the gas-phase reaction BMe2(OAc) → BMe2 + OAc was studied in CCSD(T)//PBE0-D3(BJ) (remark: not checked against measurements; the program warned about an electronic state), where its enthalpy of bond dissociation at 298 K equals 563.3 kJ/mol.
the gas-phase reaction ZnMe(O2CH) → ZnMe + O2CH was studied in CCSD(T)//PBE0-D3(BJ) (remark: not checked against measurements; a large T1 diagnostic; the program warned about an electronic state), where its enthalpy of bond dissociation at 298 K equals 471.0 kJ/mol.